Simulation summary

1. TaV₂Si₆ in C222, under biaxial strain of +3% in the (001) plane: vdW-DF3-opt2 density of states N(E) averaged over approximately E_F ± 0.2 eV 0.465 states/eV per atom, elastic strain energy 27.40 meV atom⁻¹, ⟨σ_∥⟩ (tension positive) 10.24 GPa
2. Ag2CeN2 in P-3m1, +1.2% biaxial strain in the (0001) plane: r2SCAN-L density of states N(E) averaged over approximately E_F ± 0.2 eV 0.132 states/eV per atom, elastic strain energy 1.871 meV atom⁻¹, ⟨σ_∥⟩ (tension positive) 2.057 GPa
3. TaAu in P4/mmm: r2SCAN+rVV10 density of states N(E) averaged over approximately E_F ± 0.2 eV 0.603 states/eV per atom, avg. Fermi velocity v_F 6.783 10⁵ m/s
4. Cu3Ge in Pm-3m: DFT-HSE06 density of states N(E) averaged over approximately E_F ± 0.2 eV 0.234 states/eV per atom, avg. Fermi velocity v_F 13.02 10⁵ m/s
5. Fe₃Cd in Pm3̄n: r2SCAN+rVV10 density of states N(E) averaged over approximately E_F ± 0.2 eV 0.889 states/eV per atom, spin polarization P close to the Fermi level -64.56 %, maximum spin magnetic moment on a single atom 2.893 Bohr magnetons
6. V₂InGe in P4/mmm: DFT-r2SCAN density of states N(E) averaged over approximately E_F ± 0.2 eV 0.709 states/eV per atom, avg. Fermi velocity v_F 3.861 10⁵ m/s
7. Cr₄Ga in I4/m, keeping the Fe₄Ga lattice: DFT-r2SCAN density of states N(E) averaged over approximately E_F ± 0.2 eV 1.030 states/eV per atom
8. Pt₂Ni₃ in I4/mmm: HSEsol density of states N(E) averaged over approximately E_F ± 0.2 eV 0.431 states/eV per atom, spin polarization P close to the Fermi level -46.19 %, maximum spin magnetic moment on a single atom 1.245 Bohr magnetons
9. Zn2InSb2 in Fmm2: DFT-HSE06 density of states N(E) averaged over approximately E_F ± 0.2 eV 0.228 states/eV per atom
10. Hf3NbC2N2 in R3m: SCAN+rVV10 density of states N(E) averaged over approximately E_F ± 0.2 eV 0.271 states/eV per atom
11. CsSmO₂ in R3̄m: BEEF-vdW density of states N(E) averaged over approximately E_F ± 0.2 eV 1.168 states/eV per atom, avg. Fermi velocity v_F 0.593 10⁵ m/s, spin polarization P close to the Fermi level 100 %, maximum spin magnetic moment on a single atom 5.056 Bohr magnetons
12. CaYB2S6 in R-3: DFT-r2SCAN (remark: doubtful: the average over energy may be far from the value at the Fermi level itself, and can even change the other way) density of states N(E) averaged over approximately E_F ± 0.2 eV 0.703 states/eV per atom
13. Be5Fe in F-43m: DFT (LDA) density of states N(E) averaged over approximately E_F ± 0.2 eV 0.555 states/eV per atom, spin polarization P close to the Fermi level -37.54 %, maximum spin magnetic moment on a single atom 1.013 Bohr magnetons, MCA energy (positive for easy-axis anisotropy) 0.000 meV atom⁻¹, magnetocrystalline anisotropy energy density (positive for an easy axis) 0.000 MJ/m³, orbital moment m_orb of the most strongly magnetic element 0.098 Bohr magnetons
14. Ru₅Al₃ in Cmmm: DFT-PBEsol (remark: not the ground state) density of states N(E) averaged over approximately E_F ± 0.2 eV 0.811 states/eV per atom, spin polarization P close to the Fermi level 15.07 %, maximum spin magnetic moment on a single atom 1.141 Bohr magnetons
15. Sc₄Pt₂PdNi in R3̄m, external pressure of 12 GPa: DFT-PBEsol density of states N(E) averaged over approximately E_F ± 0.2 eV 0.664 states/eV per atom
16. Ru₆BSi₂ in P6̄2m: AM05 density of states N(E) averaged over approximately E_F ± 0.2 eV 0.786 states/eV per atom
17. Mg₂N in R3̄m: rVV10 density of states N(E) averaged over approximately E_F ± 0.2 eV 0.297 states/eV per atom, avg. Fermi velocity v_F 5.395 10⁵ m/s
18. PtNi₂Ge₄ in R3̄m, under biaxial strain of +2.4% in the (0001) plane: DFT-HSE06 density of states N(E) averaged over approximately E_F ± 0.2 eV 0.265 states/eV per atom, elastic strain energy 15.02 meV atom⁻¹, ⟨σ_∥⟩ (tension positive) 6.324 GPa
19. VWB4 in Pmmm, -2% uniaxial strain along [100]: DFT-PBEsol density of states N(E) averaged over approximately E_F ± 0.2 eV 0.451 states/eV per atom, elastic strain energy 5.972 meV atom⁻¹, uniaxial stress σ (positive in tension) -11.73 GPa
20. Heusler TiCu₂Al, keeping the TiIr₂Al lattice: r2SCAN+SOC density of states N(E) averaged over approximately E_F ± 0.2 eV 0.420 states/eV per atom
21. Sn₃S₃Se₂Te in P3m1, under biaxial strain of -0.8% in the (0001) plane: rev-vdW-DF2 (remark: doubtful: the average over energy may be far from the value at the Fermi level itself, and can even change the other way) density of states N(E) averaged over approximately E_F ± 0.2 eV 0.205 states/eV per atom
22. MgAl₃ in I4/mmm, keeping the VAl₃ lattice: DFT-PBEsol density of states N(E) averaged over approximately E_F ± 0.2 eV 0.343 states/eV per atom, avg. Fermi velocity v_F 12.72 10⁵ m/s, arithmetic mean of the Voigt and Reuss shear moduli 66.03 GPa, Young's modulus E in the Hill approximation 172.1 GPa, elastic modulus C11 221.4 GPa, elastic modulus C12 146.9 GPa
23. UFe₄Al in F4̄3m: DFT-r2SCAN (remark: doubtful) density of states N(E) averaged over approximately E_F ± 0.2 eV 1.221 states/eV per atom, spin polarization P close to the Fermi level -53.28 %, maximum spin magnetic moment on a single atom 2.557 Bohr magnetons
24. W2Ru5Pt in Amm2: DFT (LDA) density of states N(E) averaged over approximately E_F ± 0.2 eV 0.646 states/eV per atom
25. MgZnPt₆ in Fm3̄m, under biaxial strain of -1.6% in the (111) plane: AM05 density of states N(E) averaged over approximately E_F ± 0.2 eV 0.871 states/eV per atom
26. Tl₄IrS₄ in C2/m: optB88-vdW density of states N(E) averaged over approximately E_F ± 0.2 eV 0.474 states/eV per atom
27. LuFeSi in P4/nmm: optB88-vdW density of states N(E) averaged over approximately E_F ± 0.2 eV 0.755 states/eV per atom
28. NaNi₂In₂ in C2/m, keeping the SrNi₂In₂ lattice: LDA+U density of states N(E) averaged over approximately E_F ± 0.2 eV 0.587 states/eV per atom
29. CaAg₂PbSSe₃ in P1, external pressure of 2 GPa: DFT-r2SCAN density of states N(E) averaged over approximately E_F ± 0.2 eV 0.444 states/eV per atom
30. Ge₂Sn₃C₃ in Pm: DFT (LDA) density of states N(E) averaged over approximately E_F ± 0.2 eV 0.051 states/eV per atom
31. CoCuAl in I4mm, [100] axis strained uniaxially by -1.5%: DFT (LDA) density of states N(E) averaged over approximately E_F ± 0.2 eV 0.508 states/eV per atom, avg. Fermi velocity v_F 3.766 10⁵ m/s
32. MnFe₆ in C2/m: DFT-PBEsol (remark: not the ground state; doubtful) density of states N(E) averaged over approximately E_F ± 0.2 eV 1.554 states/eV per atom, spin polarization P close to the Fermi level -5.13 %, maximum spin magnetic moment on a single atom 0.774 Bohr magnetons